DFT results

Compound, Functional, Cluster binding energy per molecule [kJ mol⁻¹]
(HF)2(HCl)2(H2S) structure, counterpoise-corrected MP2/CBS with CCSD(T) correction for pairs and strains, 17.7